Computed values

According to rev-vdW-DF2, the reaction cyclo[C(CC)CHCHCCHCH]* + O* → cyclo[C(CC)CCHCCHCH]* + OH* on Ru(10-11) has a C-H bond length in the transition state (breaking bond) of 1.59 angstrom, a length of the forming H-O bond in the transition state of 1.21 angstrom, an imaginary frequency of the transition state (magnitude, rigid slab) of 1463 cm⁻¹, a net adsorbate charge at the transition state from Bader analysis of -2.00 e and a ZPE correction to the forward barrier of -0.16 eV.